Computed values

## triclinic La$_2$W$_2$O$_9$
GAM results
remark: doubtful: it includes the strain energy of another functional's geometry
formation enthalpy: -2.39 eV/atom
expt.: formation enthalpy = -3707 kJ/mol

## CrSi$_2$ (chromium disilicide) [Fddd, #70]
GGA-PBEsol results
lowest Γ-point phonon frequency excluding acoustic modes (imaginary reported as negative): 182.7 cm-1